DFT results

At the DFT-r2SCAN level, Ni2CuAl in P-3m1 shows a bulk modulus of 185 GPa.
According to DFT-r2SCAN, LiCd2In5As4Te4 in P-421m has a bulk modulus of 42 GPa.
At the DFT-r2SCAN level, RhAuIn3 in P3m1 shows a bulk modulus of 108 GPa.
At the DFT-r2SCAN level, corundum-type titanium(III) oxide in R-3c, #167 shows a bulk modulus of 231 GPa. Experimentally, it has a bulk modulus of 207.63 GPa (α-Al2O3 type, 296 K, adiabatic, Hill average of single-crystal constants, ultrasonic pulse).
At the DFT-r2SCAN level, Zr2BeGe3Se in P4/nmm shows a bulk modulus of 116 GPa.
At the DFT-r2SCAN level, Ba3Ni17Ga10 in P-3m1, #164 shows a bulk modulus of 107 GPa.
At the DFT-r2SCAN level, Li7Hf14N18 in C2/m, #12 shows a bulk modulus of 203 GPa.
At the r2SCAN+rVV10 level, LiGaTe2 in P-4m2 shows a bulk modulus of 34 GPa.
At the DFT-r2SCAN level, Ti4Au2SiN2 in P63/mmc, #194 shows a bulk modulus of 180 GPa.
At the DFT-r2SCAN level, Sr8NiFe6RhO24 in Pm-3m, #221 shows a bulk modulus of 161 GPa.
According to DFT-r2SCAN, V5W16MoSnSb in I4mm has a bulk modulus of 220 GPa.
According to DFT-r2SCAN, PtW2N3 in P-6m2, #187 has a bulk modulus of 340 GPa.